Simulation summary

[r2SCAN on HSE06 geometries] 4H-SiC, defect pair of an O interstitial defect and an O interstitial defect, 4H polytype, charge +1, spin 1/2, about Cs symmetry, nucleus: Si with 2 O at 1.58 to 1.70 Å and 2 C at 1.78 Å, 2.61 Å from the atom with the most spin (remark: this charge is never the stable one; the isotropic part lacks core polarization): ²⁹Si isotropic hyperfine coupling constant = -21.9 MHz, ²⁹Si anisotropic hyperfine parameter b (with A∥ = a + 2b) = -5.37 MHz
[HSE06] c-Si, Os interstitial defect, charge +1, spin 1/2, about D2d symmetry, nucleus: Si with 4 Si at 2.33 to 2.39 Å and 1 Os at 2.46 Å, 2.46 Å from the atom with the most spin, mean of 4 alike (remark: sensitive to the k-mesh; the isotropic part lacks core polarization): ²⁹Si isotropic hyperfine coupling constant = -11.1 MHz, ²⁹Si anisotropic hyperfine parameter b (with A∥ = a + 2b) = -10.1 MHz
[PBEsol on HSE06 geometries] alpha-quartz SiO2 (space group P3221), B on Si's site next to interstitial H, charge -1, spin 1/2, about C1 symmetry, nucleus: Si with 4 O at 1.58 to 1.63 Å, 2.37 Å from the atom with the most spin (remark: this charge is never the stable one; the isotropic part lacks core polarization): ²⁹Si isotropic hyperfine coupling constant = 5.42 MHz, ²⁹Si anisotropic hyperfine parameter b (with A∥ = a + 2b) = -0.61 MHz
[DD-PBE0 on HSE06 geometries] β-Si3N4 (space group P63/m), C on Si's site, charge -3, spin 1/2, about C1 symmetry, nucleus: Si with 4 N at 1.71 to 1.74 Å, 2.53 Å from the atom with the most spin (remark: this charge is never the stable one; the isotropic part lacks core polarization): ²⁹Si isotropic hyperfine coupling constant = -59.7 MHz, ²⁹Si anisotropic hyperfine parameter b (with A∥ = a + 2b) = -3.64 MHz
[DD-PBE0 on HSE06 geometries] Si2N2O (space group Cmc21), vacancy of O, charge +1, spin 1/2, about Cs symmetry, nucleus: Si with 3 N at 1.69 to 1.70 Å, with the most spin, mean of 2 alike (remark: this charge is never the stable one; the isotropic part lacks core polarization): ²⁹Si isotropic hyperfine coupling constant = -164 MHz, ²⁹Si anisotropic hyperfine parameter b (with A∥ = a + 2b) = -22.2 MHz
[DD-PBE0 on HSE06 geometries] zinc-blende SiGe (space group F-43m), P on Ge's site next to a vacancy of Si, an ordered alloy, charge 0, spin 1/2, about Cs symmetry, nucleus: Si with 4 Ge at 2.39 to 2.43 Å, 5.91 Å from the atom with the most spin, mean of 2 alike (remark: the isotropic part lacks core polarization): ²⁹Si isotropic hyperfine coupling constant = -17.5 MHz, ²⁹Si anisotropic hyperfine parameter b (with A∥ = a + 2b) = -4.16 MHz